Simulation summary

According to TASK, tetragonal Cu2CaSiS4 [I-42m] has an orientationally averaged effective hole mass (harmonic average) of 0.912 m₀. At the HLE17 level, triclinic Mg3CaSb2N6 [P1] (remark: doubtful) shows an orientationally averaged effective hole mass (harmonic average) of 4.271 m₀.